First-principles data

Formula; Space group; Case; Functional; Remark; Result
LaPd2Al3; P6/mmm; -; BEEF-vdW; -; near-Fermi-level density of states (DOS, window half-width ≈ 0.4 eV) 0.487 states/eV per atom
orthorhombic Ba2Mg4GaSn3; #21; point defect Zn_{Mg} (site 2 of 3), 1/12 substitution; r²SCAN; -; near-Fermi-level density of states (DOS, window half-width ≈ 0.4 eV) 0.330 states/eV per atom
FeCo2NiB4; Pm; Al substituting for Fe, 1 in 4; PBEsol; -; substitutional energy 1.62 eV
(101)-oriented tetragonal ScV2Ga4 surface; #139; film 8.0 angstroms in thickness; r2SCAN+D3(BJ)-ATM; doubtful: it includes the strain energy of another functional's geometry; γ_surf 1.88 J/m²
(100)-oriented orthorhombic ruthenium diboride surface; -; film 4.3 angstroms in thickness; r2SCAN+rVV10; doubtful: it includes the strain energy of another functional's geometry; γ_surf 3.15 J/m²
(110)-oriented tetragonal Sc3BiTe2 surface; #139; film 5.8 angstroms in thickness; HSE06; -; work function Φ 3.66 eV
Nb5W3; P4/mmm; (110) surface, 4.5 Å film; r2SCAN+SOC; -; γ_surf 2.72 J/m²
(110)-oriented tetragonal NaAlSe2 surface; #122; film 11.7 angstroms in thickness; PBEsol; -; ionization potential 5.64 eV
monoclinic lithium orthotantalate; #13; point defect V_{Li} (q = 0) (site 4 of 6), 48-atom cell, chemical potentials of the pure elements; LDA; doubtful: it includes the strain energy of another functional's geometry; E_form 5.26 eV
monoclinic ZrTaC; #10; -; PBEsol; -; V/N 15.1 Å^3/atom
In4Ga3AlSe8; P-42m; Hg substituting for In, 1 in 8; MN15-L; -; near-Fermi-level density of states (DOS, window half-width ≈ 0.4 eV) 0.173 states/eV per atom
orthorhombic K2LiSb; #63; -; r²SCAN; -; "a-axis lattice constant 10.54 Å; length of lattice vector b 8.635 Å; length of lattice vector c 6.267 Å"
monoclinic Ge2Sb4S3Te5; #8; point defect Br_{S} (site 1 of 3), 1/9 substitution; rVV10; -; theoretical ε(lowest unoccupied) − ε(highest occupied) 0.000 eV
trigonal TaTi2C2Si; #164; point defect B_{i} (q = 0), 48-atom cell, chemical potentials of the pure elements; LDA; doubtful: it includes the strain energy of another functional's geometry; E_form 0.84 eV
monoclinic MgHg3ZnTe5; #8; point defect Se_{Te} (site 3 of 5), 1/15 substitution; HSE06; doubtful: it includes the strain energy of another functional's geometry; substitutional energy -0.03 eV
tetragonal La5CSe4; #79; point defect P_{Se}, 1/12 substitution; r²SCAN; -; near-Fermi-level density of states (DOS, window half-width ≈ 0.4 eV) 0.433 states/eV per atom
orthorhombic CdHgZn2Te4; #25; -; HSE06; -; "theoretical largest eigenvalue gap in the neighborhood of the Fermi level 1.295 eV; theoretical ε(lowest unoccupied) − ε(highest occupied) 1.295 eV"
antifluorite magnesium silicide; -; point defect Sb_{Si}, 1/16 substitution; rev-vdW-DF2; doubtful: it includes the strain energy of another functional's geometry; substitutional energy -0.39 eV
(0001)-oriented hexagonal CrRh2 surface; #194; film 12.7 angstroms in thickness; r²SCAN; -; "mean nearest-neighbour (NN) spacing 2.496 Å; vertical distance between the film's topmost and bottommost nuclei 10.30 Å; minimum interatomic distance 2.478 Å"
tetragonal ZrZn2Sb; #119; -; PET-MAD-S 1.6 (machine-learned potential); -; "C44 58.23 GPa; Poisson's ratio (Voigt–Reuss–Hill average) 0.243; isotropic aggregate V_P 4.734 km s⁻¹; transverse elastic wave velocity in the polycrystal 2.758 km s⁻¹; Debye temperature from elastic constants 343.6 K"
Cs2SeF2Cl4; I4/mmm; neutral Cl interstitial, 36-atom cell; r2SCAN50; -; "total spin moment per cell 1 Bohr magnetons; largest local spin magnetic moment μ_spin 0.099 Bohr magnetons"
CdHgZn2Se4; Pm; -; PBEsol; -; formation energy -0.51 eV per atom
cubic Ag4Ta3NbO12; #229; -; MS1; -; electron band mass 0.42 m₀
MgAg2GeTe4; I-42m; neutral Mg-on-Ag antisite, 32-atom cell; r²SCAN; -; "average outward breathing displacement of the defect's nearest neighbours 0.018 Å; largest host-atom relaxation distance 0.068 Å"
rhombohedral CdZn5S5Se; #146; point defect O_{i} (q = 0), cell size N_atoms = 24; HSE06; -; "theoretical largest eigenvalue gap in the neighborhood of the Fermi level 2.990 eV; theoretical ε(lowest unoccupied) − ε(highest occupied) 2.990 eV"
orthorhombic K3NbO2S2; #42; -; PBEsol; -; "directionally averaged hole effective mass (harmonic mean) 1.863 m₀; Voigt–Reuss–Hill shear modulus 8.81 GPa; E_Hill 22.37 GPa; Poisson's ratio (Voigt–Reuss–Hill average) 0.270; isotropic aggregate V_P 3.413 km s⁻¹"
tetragonal GaSn2As; #122; -; SevenNet-l3i5 (machine-learned potential); -; V/N 30.0 Å^3/atom
trigonal Sn4S6SeTe; #156; point defect Al_{Sn} (site 4 of 4), 1/16 substitution; HSE06+D3(BJ); doubtful; substitutional energy -0.93 eV
Ni2GeO4; Fd-3m; In substituting for Ni, 1 in 8; r2SCAN+rVV10; doubtful: the moment doesn't fit the electron count, so bands are partly filled on this k-mesh; "theoretical largest eigenvalue gap in the neighborhood of the Fermi level 1.587 eV; theoretical ε(lowest unoccupied) − ε(highest occupied) 0.000 eV"
trigonal Ba3NiSb2O9; #164; point defect Sn_{Sb}, 1/4 substitution; SOGGA11; doubtful: the moment doesn't fit the electron count, so bands are partly filled on this k-mesh; "total spin moment per cell 3.187 Bohr magnetons; largest local spin magnetic moment μ_spin 1.639 Bohr magnetons"
Ca2Mg3Au2Ga; Cm; (010) surface, 4.4 Å film; r²SCAN; -; work function Φ 3.14 eV
La2HfRh4Ge3; P-4m2; neutral Hf-on-Rh antisite (site 2 of 3), 30-atom cell; PBEsol; -; near-Fermi-level density of states (DOS, window half-width ≈ 0.4 eV) 0.645 states/eV per atom